Calculated properties

* Rb$_{4}$OsO$_{4}$ (space group C2/m): r²SCAN volume 21.5 Å³/atom
* RuRhCo6 (space group Pmm2): PBEsol volume 11.2 Å³/atom
* Ag2Cu4Pt (space group Imm2), +1.2% uniaxial strain along [100]: PBEsol volume 13.5 Å³/atom
* FeCo3Pt (space group P21/m), +1.5% biaxial strain in the (001) plane: PET-OMat-S (machine-learned potential) volume 12.3 Å³/atom
* Cr$_{3}$NiP$_{4}$ (space group Pm): PBEsol volume 11.8 Å³/atom
* BaMgCu (space group P4/nmm), biaxially strained by +1% in the (001) plane: PET-OMAD-S (machine-learned potential) volume 30.3 Å³/atom
* Zr2Ti3Ge4 (space group P21/c), +0.8% biaxial strain in the (001) plane: PET-OMat-S (machine-learned potential) volume 17.4 Å³/atom
* Li$_{2}$MgY$_{3}$S$_{6}$ (space group C2/m): PET-OMat-S (machine-learned potential) volume 19.9 Å³/atom
* W$_{3}$Co$_{2}$Al$_{3}$ (space group P$\bar{6}$2m), biaxially strained by -1.2% in the (11$\bar{2}$0) plane: r²SCAN volume 14.2 Å³/atom
* SrAg$_{2}$Te$_{2}$ (space group C2/c): HSE06 volume 31.7 Å³/atom
* TiCoSi (space group Pnma), pressurized to 8 GPa: r²SCAN volume 12.3 Å³/atom
* PbSnMgTe$_{3}$ (space group Imm2): vdW-DF2 volume 35.4 Å³/atom